Computed values

KScS₄ in P4/nbm, tetragonal was studied in r²SCAN, where its formation energy from the elements equals -1.30 eV/atom.
Ir₂CrGa in I4/mmm, tetragonal was studied in r²SCAN, where its formation energy from the elements equals -0.40 eV/atom.
Within r²SCAN, LaCrPoO₆ in P-31c, trigonal is found to have a formation energy from the elements of -2.12 eV/atom.
Ag₂ZnGa₈ in C2/m, monoclinic was studied in r²SCAN, where its formation energy from the elements equals 0.09 eV/atom.
La8SbAs3Te4 in R-3m was studied in r2SCAN+rVV10, where its formation energy from the elements equals -1.85 eV/atom.
Within r²SCAN, Na₂GdYO₄ in I-4m2, tetragonal is found to have a formation energy from the elements of -3.00 eV/atom.
Within r²SCAN, Ti₅VRh₆ in Immm, orthorhombic is found to have a formation energy from the elements of -0.78 eV/atom.
Within r2SCAN+U+rVV10, Fe₂H₂Br₇ in P1, triclinic is found to have a formation energy from the elements of -0.47 eV/atom.
Ho₂CuB₄O₁₀ in P2₁/c, monoclinic was studied in r²SCAN, where its formation energy from the elements equals -2.87 eV/atom.
Within r²SCAN, CaAgCu₂F₈ in I-4, tetragonal is found to have a formation energy from the elements of -2.22 eV/atom.
Within r2SCAN+rVV10, RbNa₂Tl₃Cl₆ in C2/m, monoclinic is found to have a formation energy from the elements of -1.66 eV/atom.
Rb₅TcO₄F₂ in Amm2, orthorhombic was studied in r²SCAN, where its formation energy from the elements equals -2.08 eV/atom.
Within r²SCAN, La₄RhAg₃ in P4/mmm, tetragonal is found to have a formation energy from the elements of -0.37 eV/atom.
SrFe₄Al₈ in I4/mmm, tetragonal was studied in r²SCAN, where its formation energy from the elements equals -0.25 eV/atom.
Within r²SCAN, CrAu₅ in Amm2, orthorhombic is found to have a formation energy from the elements of -0.03 eV/atom.
Na₃BiSc₂Te₆ in C2/m, monoclinic was studied in r2SCAN+rVV10, where its formation energy from the elements equals -1.15 eV/atom.